Calculated properties

formula; symmetry; case; method; remark; result
two-atom system of uncharged He and Ca in free space; -; lowest-lying electronic state obtained; scalar-relativistic r2SCAN; -; "ε_HOMO(R = 1.2 Å) -3.52 eV; ε_HOMO(R = 1.3 Å) -3.47 eV; ε_HOMO(R = 1.4 Å) -3.43 eV; ε_HOMO(R = 1.5 Å) -3.41 eV; ε_HOMO(R = 1.6 Å) -3.39 eV; ε_HOMO(R = 1.8 Å) -3.39 eV"
fourth transition state in the aqueous cleavage of the Si-O bond of Si(NH2)3-OSiH3 (a cluster model of silicon oxynitride) by water (helped by H3PO4); -; "3 further explicit waters, etchant at 1 mol/L, associative path; at this point: H transfer"; ωB97M-V/SMD//B3LYP-D4; -; "Si(central)–O(leaving) Wiberg index 0.70; intrinsic atomic orbital (IAO) charge on the Si center 1.82 e; IAO-derived partial atomic charge on the O being displaced -1.01 e"
reaction Mo(SiH3)F5(g) + e⁻ → Mo(SiH3)F4⁻(g) + F(g); -; -; PBE0-D3(BJ)//ωB97X-D3(BJ); not checked against measurements; thermochemical threshold E_th(0 K) 0.24 eV
non-crystalline InGaZnO4 formed by cooling at 270 kelvin per picosecond; -; "O atom (bonded to 1 In and 2 Ga; 2.88 Å from the defect) at an O vacancy (charge 0; the missing O was bonded to 2 In, 1 Ga and 1 Zn; nearest metals Ga at 1.5 Å, Zn at 2.2 Å, In at 2.3 Å, In at 2.8 Å and Ga at 3.3 Å)"; HSE06 on r2SCAN geometries; "such values missed their lab check; a learned potential made the glass"; ¹⁷O quadrupole coupling constant (C_Q) 6.15 MHz
cubic Cu; No. 225; uniaxial tension along [100] superimposed on a constant hydrostatic pressure of 8 GPa, other stress components relaxed, stress and strain relative to the hydrostatic state; DFT (r2SCAN); past the first instability in r2SCAN; "spacing of the Cu-Cu neighbours stretched most by the load at 25% strain in tension 2.756 Å; spacing of the Cu-Cu neighbours stretched most by the load at 27.5% strain in tension 2.788 Å; spacing of the Cu-Cu neighbours stretched most by the load at 30% strain in tension 2.821 Å; spacing of the Cu-Cu neighbours stretched most by the load at 32.5% strain in tension 2.855 Å; spacing of the Cu-Cu neighbours stretched most by the load at 35% strain in tension 2.890 Å; spacing of the Cu-Cu neighbours stretched most by the load at 37.5% strain in tension 2.924 Å"
H atom transfer from adsorbed Si3H8 to the Si-terminated (112) surface of tetragonal MoSi2, leaving SiH3SiHSiH3*; -; -; RPBE//rev-vdW-DF2; -; apparent activation barrier, referenced to the gas-phase reactant 0.70 eV
gaseous SCl; -; name: sulfur monochloride; binary-encounter-Bethe (BEB) theory on Hartree-Fock orbitals with an ωB97M-V threshold; not checked against measurements; "Maxwellian electron-impact ionization rate coefficient at T_e = 2 eV 1.8e-16 m³/s; Maxwellian electron-impact ionization rate coefficient at T_e = 3 eV 1.5e-15 m³/s; Maxwellian electron-impact ionization rate coefficient at T_e = 5 eV 9.5e-15 m³/s; Maxwellian electron-impact ionization rate coefficient at T_e = 10 eV 4.8e-14 m³/s"
amorphous 2:1:1 indium-gallium-zinc oxide; -; In atom (bonded to 6 O at 2.06 to 2.53 Å), defect-free, melt-quenched sample 6; HSE06 on r2SCAN geometries; "such values missed their lab check, which had only other elements; a learned potential made the glass"; ¹¹⁵In quadrupolar coupling constant C_Q -292 MHz
Ge–Cl bond-breaking reaction of Ge(OH)3-Cl with water in the aqueous phase; -; model with 3 extra explicit waters, reacting associatively in pure water; LC-ωPBE-D3(BJ)/SMD//B3LYP-D4; "this method missed its lab check; in ωB97M-V/SMD it lies below a neighboring minimum, so is no barrier from that side"; relative Gibbs energy of TS2 (hydrogen transfer, 25 °C, separated reactants as zero) 19.1 kJ mol⁻¹
Si on W's site in free-standing monolayer WSi2N4; -; -; hybrid DFT (HSE06); "a charge is only barely stable; such values missed their lab check"; "ε(+/0) − E_v 0.08 eV; E_c − ε(+/0) 2.56 eV; (+1/0) transition level referenced to vacuum -5.40 eV"
TiSi2(001) (Strukturbericht C54, clean surface); -; "C atom (bonded to H, 2 C and Ru, and to Ti of the surface; C-C 1.49 Å, C-Ru 2.23 Å, C-surface Ti 2.39 Å) of intact adsorbed RuCp2, surface concentration Γ = 0.64 nm⁻²"; r2SCAN ΔSCF on r2SCAN+rVV10 geometries; "its lab check passed, but had no case like this; the thin slab distorts; the surface is metastable, as it has a lower form; partly dissociated, with a bond stretched by over 18%"; C 1s core-level binding energy (CLBE, Fermi-level reference, aligned to one measured peak) 284.41 eV
RuH(PF2)(PF3)* fragmentation step giving RuH(PF3)* + PF2* on an Ru(0001) slab; -; -; harmonic transition-state theory on RPBE//rev-vdW-DF2; "a bond is so stretched that an adsorbate may be little more than its pieces; a ligand is bound by another atom than usual; the barrier may be too low, as DFT didn't follow the whole path; an earlier saddle may be higher"; log10 k_b (s⁻¹ per site, unit coverages) at 300 °C 7.3
H_i in the interfacial region of GeO2 on Ge(001); -; site in a-GeO2 at 1.7 Å from interface no. 1, bound to 1 O in the +1 state and to 1 H in the -1 state; HISS; "one site in one model; one charge is only metastable; the H stays a proton, with its electrons on the stack's own atoms; the same calculation in HSE06 missed its lab check"; energy of the +1/0 charge transition level above the valence-band maximum of germanium 1.00 eV
the gas-phase dissociative ionization e⁻ + RuH2F2 → RuH2F⁺ (rearranged) + F + 2 e⁻; -; -; r2SCAN-D4//ωB97X-D3(BJ); not checked against measurements; thermochemical threshold E_th(0 K) 13.56 eV
electron-attachment-induced SiH3 loss from gas-phase Rh(SiH3)(CO)2 giving Rh(CO)2⁻; -; -; CCSD(T)//ωB97X-D3(BJ); not checked against measurements; thermochemical threshold E_th(0 K) 0.78 eV
amorphous 1:2:1 indium-gallium-zinc oxide; -; O atom (bonded to 4 In at 2.07 to 2.35 Å), defect-free, melt-quenched sample 1; r2SCAN with semicore states; "such values missed their lab check; a learned potential made the glass"; ¹⁷O quadrupole coupling constant (C_Q) 2.99 MHz
excess fluorine atom in a-WN; -; in one cell, at the most stable site, with nearby atoms W 2.05, W 2.10, N 2.38 Å away, without zero-point energy; DFT (r2SCAN); "not checked against measurements; a cell of the glass isn't fully settled; a learned potential made the glass"; solution energy per atom at the energetically most favourable site, relative to F2(g) -2.83 eV
gaseous WO(OH); -; name: hydroxooxotungsten; ωB97M-V//ωB97X-D3(BJ); not checked against measurements; "vertical ionisation energy (VIE) 8.76 eV; adiabatic IP 8.08 eV; vertical EA 1.48 eV"
a free-standing (111) film of 4 cation layers cut from non-polar orthorhombic (Pbcn) Hf0.5Zr0.5O2; -; indexed on a 4.9 × 5.7 × 5.2 Å cell, Hf and Zr in alternate planes, bare; one-shot HSE06 on r2SCAN+rVV10 orbitals and geometries; not checked against measurements; parent-crystal ΔE vs. bulk monoclinic (P21/c) 82.2 meV per cation
m-HfO2; -; interstitial Ta atom (Ta_i), charge +1, atom: O with 1 Ta at 2.08 Å and 3 Hf at 2.12 to 2.19 Å, 2.1 Å from the defect; DFT (r2SCAN); -; "QTAIM atomic charge of O in the ground state -1.30 e; change in O Bader charge relative to the perfect crystal -0.01 e"
Si–O bond-breaking reaction of the HF2⁻ anion with the gallium silicate cluster Si(OH)3-OGa(OH)2(H2O) in water; -; associative pathway, 3 additional explicit waters, etchant concentration 1 mol/L; LC-ωPBE-D3(BJ)/SMD//B3LYP-D4; "this method missed its lab check; in ωB97M-V/SMD it lies below a neighboring minimum, so is no barrier from that side; includes the metal's uptake of water; the metal may hold too few waters; forms with a further bridge, which can be much lower, were left out"; relative Gibbs energy of TS1 (Si-F formation, 25 °C, separated reactants taken as zero) 30.6 kJ mol⁻¹
Ti at the coincidence-site interface formed by Ru(0001) and WC-structure TaN(0001) with Ta termination; -; solute on the most open Ru site, one per 1.01 nm², 16:13 cell match, 13.9° rotation, TaN strain 2.2% and 2.2%; DFT (r2SCAN); "not checked against measurements; an idealized interface, with no sites tried inside the TaN"; ΔE_seg (bulk Ru substitutional reference, negative = exothermic segregation) 0.13 eV
one F atom replacing one O atom in amorphous In-Ga-Zn oxide (In:Ga:Zn atomic ratio 4:2:3); -; In–O bond distances of 2.05, 2.10 and 2.11 Å at this oxygen site before the defect is introduced; HISS; "a learned potential made the glass; not checked against measurements; one site in one model"; "reaction energy E_r for occupying the vacant O site from ½F2 (charge state going from 0 to +1, electron chemical potential at the CBM, negative if downhill) -4.24 eV; reaction energy E_r for occupying the vacant O site from ½F2 (charge state going from +2 to +1, electron chemical potential at the CBM, negative if downhill) -5.56 eV"
adsorbed BBB on Si-terminated tetragonal WSi2(112); -; -; optB88-vdW//rev-vdW-DF2; the same calculation in rev-vdW-DF2 missed its lab check; formation energy with BH3(g) and H2(g) as reference states -1.58 eV